DFT-PBEsol predicts that a neutral vacancy on the Si sublattice (site 2 of 2) in Ge1 N8 Si5 (space group #82) (simulation box of 28 atoms) has a calculated largest Eg near the Fermi energy of 2.807 eV and a calculated highest occupied to lowest unoccupied eigenvalue gap of 0.000 eV.

DFT (r2SCAN) gives a neutral vacancy on the Te sublattice (next to 2 Cd and 2 Hg) in Cd2 Hg1 Te3 (space group #119) (simulation box of 30 atoms) an average outward movement of the atoms coordinating the defect site of -0.237 angstrom and a maximum displacement of a host atom from its unrelaxed position of 2.369 angstrom.

DFT-PBEsol gives Sn2SiGe3 (space group P3m1) a unit-cell edge length a of 4.188 angstrom and a c-axis length of 10.29 angstrom.

TPSS predicts that a Ge2 Sc1 V1(100) slab (space group #31) (d_slab = 3.7 Å) (remark: doubtful: it includes the strain energy of another functional's geometry) has a surface energy of 1.38 J m⁻².

vdW-DF-cx predicts that a P atom occupying a S lattice site (next to 3 Sn) in Pt1 S4 Se2 Sn2 (space group #164) (sublattice concentration 1/16) (remark: doubtful) has a total spin moment per cell of 0.333 Bohr magnetons and a largest local spin magnetic moment μ_spin of 0.047 Bohr magnetons.

PET-OMat-S+D3(BJ) (machine-learned potential) gives a sheet of Bi1 Sb1 Te3 (space group #10) (layer number N = 1) an enthalpy of formation of -0.10 eV/atom.

MACE-MPA-0 (machine-learned potential) gives a Te atom occupying an As lattice site (site 2 of 5) in Al6 As5 Sb1 (space group #156) (sublattice concentration 1/20) a substitution energy of 0.38 eV.

DFT-PBE predicts that a Mn atom occupying a Zr lattice site in C2 Ta1 Zr1 (space group #166) (sublattice concentration 1/7) has a density of states within about 0.4 eV of the Fermi energy of 0.335 states/eV per atom, a spin polarization near the Fermi level of 8.18 %, a total spin moment per cell of 2.7 Bohr magnetons and a largest local spin magnetic moment μ_spin of 2.676 Bohr magnetons.

DFT-PBEsol gives a B20 MnSi(001) slab (d_slab = 6.8 Å) a net magnetic moment μ of 0.86 μ_B/atom.

DFT-PBEsol predicts that a neutral Al-on-In antisite (next to 4 Al, 4 In and 4 Zr) in Zr2In3Al3 (space group P-4m2) (32-atom cell, from the pure elements) (remark: doubtful: it includes the strain energy of another functional's geometry) has an energy of formation of -0.20 eV.

PET-OMat-S (machine-learned potential) predicts that Al1 As5 Ga4 (space group #160) has a bulk modulus of 61 GPa.

DFT-PBE predicts that an Al atom occupying a Si lattice site in β-Si3N4 (space group #176) (sublattice concentration 1/12) (remark: doubtful) has a total spin moment per cell of 0.371 Bohr magnetons and a largest local spin magnetic moment μ_spin of 0.139 Bohr magnetons.

DFT-PBEsol predicts that a C2 Sc1 Ta1(11-20) slab (space group #166) (d_slab = 4.8 Å) has a WF of 3.60 eV.

DFT (r2SCAN) predicts that a (010) film of Co1 Fe2 (thickness ≈ 8 Å, indexed as {110} in the underlying cubic cell, Ru substituted for the outermost Fe) has a net magnetic moment μ of 1.84 μ_B/atom.

DFT-PBE gives a neutral vacancy on the In sublattice in As1 In1 Pd5 (space group #123) (simulation box of 28 atoms) an average outward movement of the atoms coordinating the defect site of -0.025 angstrom and a maximum displacement of a host atom from its unrelaxed position of 0.050 angstrom.

DFT-PBE gives a Pd1 Pt1 Si1(100) slab (space group #119) (d_slab = 6.1 Å) a calculated VBM–CBM gap of 0.00 eV.

DFT-PBE gives a neutral Mo-on-Se antisite defect in a sheet of Mo1 S2 Se2 Ta1 (simulation box of 36 atoms) a calculated largest Eg near the Fermi energy of 0.288 eV and a calculated highest occupied to lowest unoccupied eigenvalue gap of 0.000 eV.

DFT (LDA) gives Hf2 N5 Nb1 Ti2 (space group #160) (remark: doubtful: it includes the strain energy of another functional's geometry) an enthalpy of formation of -2.23 eV/atom.

DFT-PBEsol gives Al substituting for Si in TiPtSi (space group Pnma) (1 in 8) a unit-cell edge length a of 6.309 angstrom, a lattice parameter b of 3.789 angstrom, a c-axis length of 7.354 angstrom, a mean distance between the dopant and its 9 nearest neighbours of 2.608 angstrom and a change in cell volume per atom of 0.765 %.

DFT-PBEsol predicts that a F3 Y1(10-10) slab (space group #164) (d_slab = 10.2 Å) has an ionization energy of 8.90 eV.

PBE+D3(BJ) predicts that a neutral H self-interstitial in Cs1 H4 Rb3 (space group #221) (simulation box of 32 atoms) has a total spin moment per cell of 1 Bohr magnetons and a largest local spin magnetic moment μ_spin of 0.282 Bohr magnetons.

DFT-PBEsol gives In2Bi (space group P63/mmc) a unit-cell edge length a of 5.403 angstrom and a c-axis length of 6.606 angstrom. In the lab, In2Bi (P63/mmc) shows a = 5.496, c = 6.579 Å (C7).

DFT (r2SCAN) gives Si (space group Pm-3m) a calculated VBM–CBM gap of 0.00 eV. Measurements on Si (phase not stated) find a band gap of 1.12 eV (indirect, intrinsic).

DFT (r2SCAN) gives the (110) surface of V (space group Im-3m) (12.7 Å film) a WF of 4.84 eV. When V (Im-3m) is measured, the work function is 4.12 eV (thermionic).

r2SCAN+rVV10 predicts that a (0001) film of In1 Ti3 (thickness ~7 Å, Hf replacing the outermost In atoms) has a density of states within about 0.2 eV of the Fermi energy of 1.207 states/eV per atom, a spin polarization near the Fermi level of 23.68 % and a largest local spin magnetic moment μ_spin of 0.785 Bohr magnetons.

DFT (r2SCAN) predicts that a Cd1 Li1 Pt1 Sn1(110) slab (space group #216) (d_slab = 6.9 Å) has a WF of 4.15 eV.

DFT (LDA) predicts that B4 N1 P3 (space group #8) has a density of 3.150 g/cc, an average nearest-neighbor distance of 1.767 angstrom, a unit-cell edge length a of 11.30 angstrom, a lattice parameter b of 3.020 angstrom, a c-axis length of 5.233 angstrom and a ∠(a, c) of the conventional cell of 117.5 °.

DFT-PBE gives a neutral vacancy on the Na sublattice (20-fold site) in B1 Na1 Pt3 (space group #191) (simulation box of 30 atoms) a density of states within about 0.4 eV of the Fermi energy of 0.308 states/eV per atom.

DFT-PBE gives the (110) surface of Fe2NiNO (space group I4mm) (4.0 Å film) a spin polarization near the Fermi level of -52.12 % and a largest local spin magnetic moment μ_spin of 3.292 Bohr magnetons.

MS2 gives a CuPt-type InGaP2(11-20) slab (d_slab = 8.1 Å) an E_vac − E_CBM of 3.92 eV.

DFT-PBE predicts that a Mo1 N4 Ta1 W2(11-20) slab (space group #156) (d_slab = 4.3 Å) has a calculated VBM–CBM gap of 0.00 eV.

HSE06+D3(BJ) predicts that an Al2 Ga1 In1 P4(11-20) slab (space group #160) (d_slab = 7.9 Å) has a calculated VBM–CBM gap of 2.06 eV.